1. hydroxylated w-ZnO(0001) with a bridging OH coverage of 5.6 nm⁻², surface Zn atom (bonded to 3 O, and to C of the adsorbate; 1.1 Å below the adsorbate-free surface's top heavy atom) beside intact adsorbed CO, adsorbate coverage of 0.92 per nm²: r²SCAN ΔSCF on r²SCAN+rVV10 geometries (remark: the slab has an unscreened polarization field; the slab's own field lowers the top's lines by roughly 0.2 eV against the substrate's; its calibration, in a metal, may not carry over; a bond of the surface opens) binding energy E_b of the zinc 2p3/2 level with respect to the vacuum level of the surface without adsorbates (calibrated to one measured line) 1024.18 eV
2. clean Mo(110), Zn atom (bonded to 2 C, and to 4 Mo of the surface) of intact adsorbed ZnMe2, adsorbate coverage of 0.89 per nm²: RPBE ΔSCF on r²SCAN+rVV10 geometries (remark: its lab check passed, but had no case like this; its calibration, in a metal, may not carry over; at best metastable, as a reacted form is lower) Zn 2p3/2 BE (vs. E_F, one-point calibration to experiment) 1021.24 eV
3. bare zinc-blende ZnS(110), surface Zn atom (bonded to 3 S, and to O of the adsorbate; 0.3 Å below the adsorbate-free surface's top heavy atom) beside intact adsorbed EtOH, adsorbate coverage of 0.82 per nm²: HSE06 ΔSCF on r²SCAN+rVV10 geometries (remark: its lab check passed, but had no case like this; its calibration, in a metal, may not carry over) binding energy E_b of the zinc 2p3/2 level with respect to the vacuum level of the surface without adsorbates (calibrated to one measured line) 1027.16 eV